[AM05] L12 CoPd3(111) slab, film thickness 4.5 Å: density of states within about 0.2 eV of the Fermi level = 1.619 states/eV per atom, spin polarisation near the Fermi level = -76.49 %, largest spin moment on one atom = 2.175 μB
[DFT (r2SCAN)] NbSi4Ti(010) slab [Amm2, orthorhombic], film thickness 7.0 Å: density of states within about 0.2 eV of the Fermi level = 0.448 states/eV per atom
[DFT (PBEsol)] C2TaZr(110) slab [P4/mmm, tetragonal], film thickness 6.8 Å: density of states within about 0.2 eV of the Fermi level = 0.284 states/eV per atom
[DFT-LDA] HfSnSe2Te2 [Pm]: density of states within about 0.2 eV of the Fermi level = 0.288 states/eV per atom
[DFT (PBE)] PdNiGe2 [Pmn21], (100) surface, 7.1 Å film: density of states within about 0.2 eV of the Fermi level = 0.479 states/eV per atom
[SCAN] AlBaSi(11-20) slab [P-6m2, hexagonal], film thickness 4.3 Å (remark: doubtful): density of states within about 0.2 eV of the Fermi level = 1.176 states/eV per atom
[DFT (PBE)] GePt2Si [P4mm, tetragonal]: density of states within about 0.2 eV of the Fermi level = 0.160 states/eV per atom, mean Fermi velocity = 7.844 10⁵ m/s
[DFT (PBE)] TiSi [Cmmm], (010) surface, 8.2 Å film: density of states within about 0.2 eV of the Fermi level = 0.875 states/eV per atom
[DFT (PBE)] AlB2-type yttrium diboride(11-20) slab, film thickness 11.5 Å: density of states within about 0.2 eV of the Fermi level = 0.374 states/eV per atom
[rSCAN] 1T-titanium diselenide: density of states within about 0.2 eV of the Fermi level = 0.237 states/eV per atom, mean Fermi velocity = 3.271 10⁵ m/s
[DFT (PBEsol)] calcium diantimonide(100) slab [Cmcm, orthorhombic], film thickness 9.1 Å: density of states within about 0.2 eV of the Fermi level = 0.452 states/eV per atom
[DFT (r2SCAN)] L10 NiPd [P4/mmm, tetragonal]: density of states within about 0.2 eV of the Fermi level = 1.260 states/eV per atom, mean Fermi velocity = 3.299 10⁵ m/s, spin polarisation near the Fermi level = -77.83 %, largest spin moment on one atom = 0.944 μB